[HSE06] nitrogen-vacancy–hydrogen complex near the interface of Si3N4-capped polar GaN, 1.4 Å inside GaN from interface 1, Si3N4/GaN on the (0001) Ga face (remark: one site in one model; the passivant doesn't stay bonded at the defect; its depth differs with its charge; not checked against measurements): H binding energy at fixed charge state q = +3 (free-atom reference, positive = bound) = 3.58 eV, H binding energy at fixed charge state q = +2 (free-atom reference, positive = bound) = 4.11 eV, H binding energy E_b (free-atom reference, E_F at the GaN VBM, positive = bound) = 3.81 eV, energy released on binding a free H atom with the Fermi level in the middle of the GaN band gap = 2.87 eV
[r2SCAN] an O vacancy with added H near the interface of orthorhombic Hf0.5Zr0.5O2(100) on amorphous SiO2, 0.3 Å into the orthorhombic Hf0.5Zr0.5O2 from interface 2 (remark: one site in one model; the defect moves or rebonds away from this site; the passivant doesn't stay bonded at the defect; includes a wider rearrangement of the stack; its depth differs with its charge; not checked against measurements): H binding energy at fixed charge state q = +1 (free-atom reference, positive = bound) = 3.70 eV, binding energy (positive if bound) relative to a free H atom (Fermi level at mid-gap of orthorhombic Hf0.5Zr0.5O2) = 2.27 eV
[HSE06] S on As's site with added H near the interface of Al2O3 on As-terminated In0.5Ga0.5As(001), interface 1 (Al2O3 on the upper As-terminated In0.5Ga0.5As(001) face), 4.0 Å into the In0.5Ga0.5As (remark: one site in one model; its depth differs with its charge; not checked against measurements): H binding energy E_b (free-atom reference, E_F at the In0.5Ga0.5As VBM, positive = bound) = 1.78 eV
[HSE06] V_O–H complex near the Ge(001)/Al2O3 interface, 0.4 Å into the amorphous Al2O3 from interface 1, the upper (001) face of germanium against Al2O3 (remark: one site in one model; includes a wider rearrangement of the stack; not checked against measurements): binding energy E_b with respect to a free H atom (E_F at the Ge VBM, E_b > 0 if bound) = 3.51 eV, E_bind (isolated H atom reference, E_F = E_V + E_g/2 of Ge, > 0 if bound) = 3.18 eV
[HISS] an O vacancy with added H near the interface of amorphous HfO2 on amorphous InGaZnO4, 6.3 Å into the amorphous InGaZnO4 from interface 1 (remark: one site in one model; the passivant doesn't stay bonded at the defect; its depth differs with its charge; not checked against measurements): H binding energy at fixed charge state q = +1 (free-atom reference, positive = bound) = 4.12 eV
[HISS] carbon on the oxygen site with added hydrogen near the interface of a-SiO2 on a-InGaZnO4, 6.7 Å into the a-InGaZnO4 from interface 2 (remark: one site in one model; includes a wider rearrangement of the stack; an unsure charge correction; the passivant doesn't stay bonded at the defect; not checked against measurements): H binding energy at fixed charge state q = +5 (free-atom reference, positive = bound) = 4.69 eV
[HISS] an O dangling bond (backed by two Hf) with added H near the interface of amorphous HfO2 on monolayer WS2, 1.2 Å into the amorphous HfO2 from interface 2 (remark: one site in one model; the defect moves or rebonds away from this site; a lower structure may be missing; not checked against measurements): E_b relative to an isolated H atom (positive if bound), E_F at the valence-band maximum of monolayer WS2 = 4.65 eV
[r2SCAN] nitrogen-vacancy–hydrogen complex near the interface of SiO2-capped polar GaN, 1.3 Å inside GaN from interface 1, SiO2/GaN on the (0001) Ga face (remark: one site in one model; the defect moves or rebonds away from this site; includes a wider rearrangement of the stack; the passivant doesn't stay bonded at the defect; not checked against measurements): H binding energy at fixed charge state q = -1 (free-atom reference, positive = bound) = 1.98 eV
[HISS] N on O's site with added H near the interface of amorphous HfO2 on amorphous In2O3, 5.5 Å into the amorphous In2O3 from interface 1 (remark: one site in one model; includes a wider rearrangement of the stack; an unsure charge correction; the passivant doesn't stay bonded at the defect; not checked against measurements): H binding energy at fixed charge state q = +4 (free-atom reference, positive = bound) = 2.22 eV, H binding energy with E_F at the valence band edge of a-In2O3 (free-atom reference, positive = bound) = 6.54 eV, binding energy with respect to atomic H (positive = exothermic binding) at E_F = E_V + E_g/2 of amorphous In2O3 = 5.06 eV, hydrogen binding energy (positive when bound, relative to the free atom) for E_F at the bottom of the conduction band of amorphous In2O3 = 3.58 eV
[r2SCAN] substitutional N on the Si site with added H near the HfO2/Si(001) interface, distance from interface 2 8.2 Å, within Si, underside (001) face adjoining HfO2 (remark: one site in one model; the passivant doesn't stay bonded at the defect; not checked against measurements): H binding energy at fixed charge state q = 0 (free-atom reference, positive = bound) = 2.93 eV, binding energy E_b with respect to a free H atom (E_F at the Si VBM, E_b > 0 if bound) = 2.86 eV, E_bind (isolated H atom reference, E_F = E_V + E_g/2 of Si, > 0 if bound) = 2.93 eV, binding energy E_b with respect to a free H atom (E_F at the Si CBM, E_b > 0 if bound) = 2.87 eV
[HISS] nitrogen on the oxygen site with added hydrogen near the interface of a-Al2O3 on a-In3GaZn2O8, 0.1 Å into the a-In3GaZn2O8 from interface 1 (remark: one site in one model; includes a wider rearrangement of the stack; its depth differs with its charge; the passivant doesn't stay bonded at the defect; an unsure charge correction; not checked against measurements): H binding energy with E_F at the valence band edge of a-In3GaZn2O8 (free-atom reference, positive = bound) = 5.22 eV
[HISS] O dangling bond (backed by one Si) with added H near the interface of amorphous SiO2 on monolayer MoS2, 0.8 Å into the a-SiO2 from interface 2 (remark: one site in one model; a lower structure may be missing; the same calculation in HSE06 missed its lab check): H binding energy vs. the free atom, positive when bound, E_F at the 1L-MoS2 mid-gap = 5.00 eV, binding energy of H relative to the free atom (positive = bound), Fermi energy at the conduction band edge of monolayer MoS2 = 3.93 eV
[HISS] B on Si's site with added H near the interface of pseudomorphic Si0.75Ge0.25 on Si(001), Si0.75Ge0.25 side of interface 1, d = 0.7 Å (remark: one site in one model; not checked against measurements): H binding energy E_b (free-atom reference, E_F at the Si0.75Ge0.25 VBM, positive = bound) = 2.29 eV, energy released on binding a free H atom with the Fermi level in the middle of the Si0.75Ge0.25 band gap = 1.71 eV, energy released on binding a free H atom with the Fermi level at the bottom of the Si0.75Ge0.25 conduction band = 1.12 eV
[HSE06] C on O's site with added H near the interface of amorphous Al2O3 on β-Ga2O3(-201), 0.8 Å inside β-phase Ga2O3 from interface #1 (remark: one site in one model; includes a wider rearrangement of the stack; the passivant doesn't stay bonded at the defect; not checked against measurements): H binding energy at fixed charge state q = +4 (free-atom reference, positive = bound) = 1.37 eV, H binding energy at fixed charge state q = +3 (free-atom reference, positive = bound) = 3.53 eV, H binding energy at fixed charge state q = +2 (free-atom reference, positive = bound) = 2.50 eV
[HISS] P substituting for C, plus added H, near the SiO2/4H-SiC(11-20) interface, 2.1 Å from interface 1, 4H-SiC side (remark: one site in one model; includes a wider rearrangement of the stack; not checked against measurements): binding energy of H relative to the gas-phase atom (Fermi energy at the valence-band maximum of 4H-SiC, positive if favourable) = 3.55 eV
[r2SCAN] SiO2 on Si0.75Ge0.25(001) strained to Si, Si dangling bond (backed by two Si and one Ge, a centre of the Pb family) with added H near the interface, 0.9 Å into the Si0.75Ge0.25 from interface 1 (remark: one site in one model; a lower structure may be missing; the same calculation in HSE06 missed its lab check): H binding energy at fixed charge state q = 0 (free-atom reference, positive = bound) = 3.44 eV, H binding energy E_b (free-atom reference, E_F at the Si0.75Ge0.25 VBM, positive = bound) = 3.44 eV, energy released on binding a free H atom with the Fermi level in the middle of the Si0.75Ge0.25 band gap = 3.44 eV, energy released on binding a free H atom with the Fermi level at the bottom of the Si0.75Ge0.25 conduction band = 3.21 eV
[HISS] interfacial In dangling bond backed by two P and one O, with H added, in HfO2 on In-terminated InP(001), 1.0 Å from interface 2 on the InP side, bottom cation-terminated InP(001) surface in contact with HfO2 (remark: one site in one model; a lower structure may be missing; a form with H as a separate proton is probably lower; not checked against measurements): H binding energy E_b (free-atom reference, E_F at the InP VBM, positive = bound) = 0.36 eV
[HSE06] near-interface V_O–H defect in the Al2O3/GaN(0001) stack, 1.1 Å deep in a-Al2O3 on Ga-face GaN (0001), interface 1 (remark: one site in one model; not checked against measurements): H binding energy at fixed charge state q = 0 (free-atom reference, positive = bound) = 2.09 eV
[HISS] interfacial In dangling bond backed by two As and one O, with H added, in Al2O3 on In-terminated InAs(001), 0.5 Å from interface 2 on the InAs side, bottom cation-terminated InAs(001) surface in contact with Al2O3 (remark: one site in one model; a lower structure may be missing; not checked against measurements): H binding energy at fixed charge state q = 0 (free-atom reference, positive = bound) = 2.63 eV
[HISS] V_O with added H near the a-La2O3/a-SiO2 interface, 2.4 Å into the a-La2O3 from interface 1 (remark: one site in one model; not checked against measurements): H binding energy at fixed charge state q = +1 (free-atom reference, positive = bound) = 3.43 eV, H binding energy at fixed charge state q = 0 (free-atom reference, positive = bound) = 3.22 eV
[HSE06] C on O's site with added H near the interface of amorphous SiO2 on β-Ga2O3(-201), 3.2 Å inside β-phase Ga2O3 from interface #1 (remark: one site in one model; includes a wider rearrangement of the stack; an unsure charge correction; its depth differs with its charge; the passivant doesn't stay bonded at the defect; not checked against measurements): binding energy (positive if bound) relative to a free H atom (Fermi level at the VBM of β-Ga2O3) = 7.81 eV
[HSE06] Si on Ga's site with added H near the interface of pseudomorphic Al0.25Ga0.75N on GaN(0001), 3.6 Å inside GaN from interface 1, Al0.25Ga0.75N/GaN on the (0001) Ga face (remark: one site in one model; not checked against measurements): energy released on binding a free H atom with the Fermi level at the bottom of the GaN conduction band = 1.11 eV
[HSE06] H-decorated V_Si near the Si3N4/Si(001) interface, located in Si, interface 1 at a distance of 3.8 Å (remark: one site in one model; the defect moves or rebonds away from this site; includes a wider rearrangement of the stack; the carrier is trapped on other atoms nearby; the passivant doesn't stay bonded at the defect; not checked against measurements): E_bind (isolated H atom reference, E_F = E_V + E_g/2 of Si, > 0 if bound) = 2.57 eV
[r2SCAN] carbon on the oxygen site with added hydrogen near the interface of a-Al2O3 on a-InGaZnO4, 1.2 Å into the a-InGaZnO4 from interface 1 (remark: one site in one model; includes a wider rearrangement of the stack; not checked against measurements): H binding energy at fixed charge state q = +4 (free-atom reference, positive = bound) = 1.30 eV, H binding energy at fixed charge state q = +3 (free-atom reference, positive = bound) = 3.40 eV
[HSE06] H-decorated V_O near the interface between the (100) face of orthorhombic Hf0.5Zr0.5O2 and amorphous Al2O3, 0.7 Å into the a-Al2O3 from interface 1 (remark: one site in one model; a lower structure may be missing; the passivant doesn't stay bonded at the defect; not checked against measurements): H binding energy at fixed charge state q = +2 (free-atom reference, positive = bound) = 0.77 eV
[HISS] substitutional carbon on the oxygen site with additional hydrogen in the vicinity of the amorphous Al2O3/bixbyite In2O3(001) interface, 0.4 Å into the a-Al2O3 from interface 1 (remark: one site in one model; the defect moves or rebonds away from this site; the passivant doesn't stay bonded at the defect; a nearby site is lower; a lower state of another sort isn't counted; includes a wider rearrangement of the stack; an unsure charge correction; its depth differs with its charge; not checked against measurements): hydrogen binding energy relative to the gas-phase atom (Fermi level at the valence-band maximum of In2O3 in the bixbyite structure, positive if favourable) = 6.06 eV, binding energy relative to an isolated H atom with the Fermi level at midgap of bixbyite In2O3 (positive = bound) = 4.29 eV
[r2SCAN] V_O with added H near the a-ZrO2/a-Al2O3 interface, 0.6 Å into the a-ZrO2 from interface 1 (remark: one site in one model; a lower structure may be missing; the passivant doesn't stay bonded at the defect; a nearby site is lower; a lower state of another sort isn't counted; includes a wider rearrangement of the stack; its depth differs with its charge; not checked against measurements): H binding energy with E_F at the valence band edge of a-ZrO2 (free-atom reference, positive = bound) = 4.30 eV, binding energy with respect to atomic H (positive = exothermic binding) at E_F = E_V + E_g/2 of amorphous ZrO2 = 2.31 eV
[HSE06] Si on Ga's site with added H near the interface of Al2SiO5 on GaN(0001), 3.5 Å inside GaN from interface 1, Al2SiO5/GaN on the (0001) Ga face (remark: one site in one model; not checked against measurements): energy released on binding a free H atom with the Fermi level at the bottom of the GaN conduction band = 1.13 eV